First-principles data

DFT-PBE gives a (010) film of ordered Sr0.5Ca0.5H2 (thickness t ≈ 14 Å (ordered-cell indices), Br substitution at the outermost H sites) an E_vac − E_CBM of 2.88 eV. optB88-vdW gives HfO2(001) (Pbca) (slab thickness = 10.1 Å) an E_vac − E_CBM of 3.91 eV. In the lab, HfO2 (phase not stated) shows an electron affinity of 2.7 eV.